{"compound": "amorphous InGaZnO4", "system": "In atom (with a share of the trapped electrons; neighbours O at 2.10, 2.10, 2.20, 2.29 and 2.42 Å; nearest metal Ga at 3.16 Å; 2.12 Å from the defect) at an O vacancy (charge 0; the missing O was bonded to 1 In, 1 Ga and 1 Zn; nearest metals Ga at 1.8 Å, In at 2.1 Å, Zn at 2.4 Å, Ga at 2.8 Å and Ga at 3.2 Å)", "method": "DFT (r2SCAN)", "remark": "not checked against measurements; a learned potential made the glass; it may ionize in a larger cell; with the core hole its sign may differ", "initial-state In 1s core-level binding energy shift relative to the In average in the defect-free film [eV]": 0.11, "initial-state ΔBE(In 1s) vs. the same atom without the defect [eV]": 0.32}